Simulation summary

At the r2SCAN+rVV10 level, polar orthorhombic (Pca21) HfO2 with Ba on 3.12% of the cation sites and compensating vacancies on 1.56% of the O sites ((001) film at -2% biaxial strain, one quasi-random Hf31BaO63 cell) (remark: not checked against measurements) shows a theoretical E$_{gap}$ (counting any defect levels) of 4.58 eV.

According to r2SCAN on HSE06 geometries, a Hf interstitial defect in diamond cubic Si (Fd-3m) (charge +1, spin 3/2, about Td symmetry, nucleus: Si with 4 Si at 2.32 to 2.35 Å, 4.84 Å from the atom with the most spin, mean of 4 alike) (remark: the isotropic part lacks core polarization) has a ²⁹Si Fermi contact term of -8.17 MHz and an anisotropic ²⁹Si hyperfine constant b (A∥ = a + 2b) of -0.28 MHz.